PbSnO3 (space group Amm2) / r2SCAN meta-GGA / conduction-band effective mass: 0.28 m0
cubic Ga4Sb3P (space group P-43m, No. 215) / WC / modulus of rigidity (Hill average): 33.13 GPa / Young's modulus (Voigt–Reuss–Hill average): 82.87 GPa / stiffness matrix element C11: 87.02 GPa / stiffness matrix element C12: 39.50 GPa / stiffness matrix element C44: 41.41 GPa / VRH Poisson's ratio: 0.250